DFT results

Measurements on MnTiO3 (R-3) find a density of 4.54 g/cm³ (298 K). According to r²SCAN+U, MnTiO3 (space group Pnma) has an E_hull of 51 meV per atom and a ρ of 4.84 g cm⁻³.
According to DFT (r2SCAN), epsilon1-Cu3Ge (space group Pmmn) has a percentage change in lattice constant a for a volume change of 1% of 0.29, a Δb/b (%) per 1% ΔV/V of 0.36 and a Δc/c_0 in percent at a ΔV/V_0 of 1% of 0.35.